Crystal & Case & Functional & Remark & Bulk modulus [GPa] \\
\hline
glassy Ni$_{50}$Zr$_{50}$ & nonmagnetic calculation & DFT-r2SCAN & not checked against measurements; a learned potential made the glass; rough, from one cell & 140 \\